DFT results

* Ru1 Si1 (Pm-3m), Al diffusing by the vacancy mechanism, on Ru's site, paired with a vacancy of Ru: RPBE on r2SCAN geometries (remark: not checked against measurements; may not be converged with the cell's size) solute-vacancy binding energy (positive if they attract) 0.21 eV
* Al1 C1 Ti2 (P63/mmc), Nb diffusing by the vacancy mechanism, on Al's site, paired with a vacancy of Al: r2SCAN (remark: not checked against measurements) solute-vacancy binding energy (positive if they attract) 0.07 eV
* C1 Ta2 (P-3m1), Nb diffusing by the vacancy mechanism, on Ta's site, paired with a vacancy of Ta: optB86b-vdW on r2SCAN geometries (remark: not checked against measurements) solute-vacancy binding energy (positive if they attract) 0.07 eV
* Nb2N (P-31m), Au migration by the vacancy mechanism, on Nb's site, paired with a vacancy of Nb: r2SCAN (remark: not checked against measurements) solute-vacancy binding energy (positive if they attract) 0.59 eV
* N1 Nb1 (P-6m2), La diffusing by the vacancy mechanism, on Nb's site, paired with a vacancy of Nb: r2SCAN (remark: not checked against measurements) solute-vacancy binding energy (positive if they attract) 1.62 eV
* Ni2 Si1 (Pnma), Sc diffusing by the vacancy mechanism, on Ni's site, paired with a vacancy of Ni, axes b < a < c: RPBE on r2SCAN geometries (remark: not checked against measurements) solute-vacancy binding energy (positive if they attract) 0.35 eV
* N1 Ti1 (Fm-3m), Sn diffusing by the vacancy mechanism, on N's site, paired with a vacancy of N: r2SCAN (remark: not checked against measurements) solute-vacancy binding energy (positive if they attract) 0.33 eV
* Si1 Ti1 (Pnma), Ru diffusing by the vacancy mechanism, on Ti's site, paired with a vacancy of Ti, axes b < c < a: r2SCAN (remark: not checked against measurements) solute-vacancy binding energy (positive if they attract) 0.52 eV